1. amorphous SiO2 with 4.1 OH per nm², reaction [C4H12NSi]* + Mo(CO)6 → [C4H12NSi]Mo(CO)5* + CO at a full inhibitor layer of bis(dimethylamino)dimethylsilane (bound by SiMe2(NMe2)2 + H* → SiC4H12N* + C2H7N; 2.1 per nm²), 1.45 nm² cell, gas at 10 Pa: transition-state theory on r2SCAN+rVV10 (remark: not checked against measurements; one patch of a glass that a learned potential made; the slab has a lower form; with estimated vibrations) log10 of the pre-exponential factor for the reaction from the adsorbed state in s⁻¹ at 250 °C 12.5, log10[k(250 °C)/s⁻¹] for the adsorbed precursor state reacting -2.8
2. amorphous InGaZnO4, Ga atom (bonded to 4 O; 3.48 Å from the defect) at interstitial H (charge -1; as H on metal; nearest metals Ga at 1.5 Å, Zn at 2.3 Å, Ga at 2.5 Å, Ga at 2.9 Å and Zn at 3.0 Å): HSE06 on r2SCAN geometries (remark: such values missed their lab check; a learned potential made the glass; the structure isn't a minimum in HSE06; usually not the lowest form at this charge) C_Q(⁷¹Ga) -12.6 MHz